Calculated properties

Task: estimate the r²SCAN result for As₂CaRu₂ in I4/mmm, no. 139.
Answer: K_0 104 GPa

Q: What does r2SCAN+rVV10 give for Al₈CoFe₄NiPd₂ in P4/mmm, no. 123?
A: The volume is 12.5 Å3/atom.

Q: What does r2SCAN+rVV10 give for Y2PtSe4 in P-1?
A: The ρ_calc is 6.75 g/cm3, the formation energy with respect to competing phases is 122 meV atom⁻¹ and the cohesive energy of the solid is 5.21 eV per atom.

Task: estimate the r²SCAN result for Cu₄Nb in P6₃/mmc, no. 194.
Answer: E_f 0.20 eV per atom

Task: estimate the r²SCAN result for Al₄Mn₃Si₄W in C2, no. 5.
Answer: total magnetic moment per atom 0.08 μB per atom

Task: estimate the r²SCAN result for MoO₆SbSc in P1̄, no. 2.
Answer: ρ_calc 3.43 g/cm3, formation energy with respect to competing phases 18 meV atom⁻¹ and cohesive energy of the solid 5.66 eV per atom

Task: estimate the r²SCAN result for ScWGe2 in P21/m.
Answer: E_f -0.18 eV per atom

Q: What does HSE06 give for B₂O₅Si in I4₁/a, no. 88?
A: The computed E_g (direct) is 7.87 eV.

Task: estimate the r2SCAN+U result for B₂CrHLiO₆ in Cc, no. 9.
Answer: E_f -2.21 eV per atom

Task: estimate the PET-OMat, harmonic, on a structure that the potential relaxed and DFT didn't result for BaNiO₄Y in Pnma, no. 62.
Answer: minimum optical mode frequency at Γ from a machine-learning force field (MLFF, imaginary modes negative) 57 cm-1, highest zone-centre mode wavenumber from an ML force field neglecting LO/TO splitting 547 cm-1, lowest vibrational wavenumber among modes that double the unit cell (machine-learned force field, negative when imaginary) 34 cm-1, wavenumber of the largest imaginary mode from a machine-learned force field (written as negative, 0 if absent) 0 cm-1, maximum phonon frequency (machine-learning potential) 547 cm-1 and mean phonon frequency ⟨ω⟩ (MLIP) 262 cm-1

Task: estimate the r2SCAN+rVV10 result for a (213)-oriented AlCu₃Te₄ surface in I4̄2m, no. 121.
Answer: E_surf 0.55 J m⁻²

Task: estimate the r2SCAN+rVV10 result for a (111)-oriented ordered Hg₀.₅Cd₀.₅O surface in Pmma, no. 51.
Answer: E_surf 0.91 J m⁻²

Task: estimate the r2SCANh result for olivine-type GeMg₂S₄.
Answer: total magnetic moment per atom 0.00 μB per atom

Task: estimate the r2SCAN+rVV10 result for In₂MoRuSe₆ in R3̄m, no. 166 (remark: the magnetic order is undecided).
Answer: total magnetic moment per atom 0.20 μB per atom

Q: What does r2SCAN+rVV10 give for P₅ScTi₄ in Cmcm, no. 63?
A: The ρ_calc is 4.06 g/cm3, the formation energy with respect to competing phases is 37 meV atom⁻¹, the cohesive energy of the solid is 5.53 eV per atom and the DOS at the Fermi level is 0.36 per eV per atom.

Q: What does HSE06 give for GdLa₄O₇ in R3̄m, no. 166?
A: The computed energy band gap is 0.47 eV.

Q: What does r²SCAN give for Be₂CoMnNi₂ in P4mm, no. 99?
A: The total magnetic moment per atom is 0.13 μB per atom.

Q: What does r²SCAN give for antifluorite CMg₂?
A: The volume is 13.3 Å3/atom.

Q: What does r²SCAN give for BaN₃NbSn in P2₁/c, no. 14?
A: The ρ_calc is 5.53 g/cm3, the formation energy with respect to competing phases is 19 meV atom⁻¹ and the cohesive energy of the solid is 5.22 eV per atom.

Q: What does r2SCAN+U+rVV10 give for GeO₆SnZr in Pca2₁, no. 29?
A: The computed energy band gap is 3.04 eV.

Task: estimate the r²SCAN result for the (10-10) surface of CoIr in P63/mmc.
Answer: work function 5.07 eV

Task: estimate the r²SCAN result for NiPd in P6̄m2, no. 187.
Answer: ρ_calc 10.49 g/cm3, formation energy with respect to competing phases 125 meV atom⁻¹, cohesive energy of the solid 4.27 eV per atom and DOS at the Fermi level 1.42 per eV per atom

Task: estimate the r²SCAN result for Si₂W₅ in P4/nmm, no. 129.
Answer: total magnetic moment per atom 0.00 μB per atom

Task: estimate the r²SCAN result for Ga₂Mo₄Ti in Pmm2, no. 25.
Answer: E_f -0.28 eV per atom